First-principles data

* reaction Ir(cod)(Cp)* + O* → Ir(cyclo[CH$_{2}$CH$_{2}$CHCHCH$_{2}$CHCHCH])(Cp)* + OH* on Ir(100), cod: 1,5-cyclooctadiene: harmonic transition-state theory on rev-vdW-DF2 (remark: this method missed its lab check on barriers) log10 of the forward rate constant in site⁻¹ s⁻¹ at 200 °C and unit coverages -1.8, log10 of the forward rate constant in site⁻¹ s⁻¹ at 300 °C and unit coverages 0.7, log10 of the forward rate constant in site⁻¹ s⁻¹ at 400 °C and unit coverages 2.5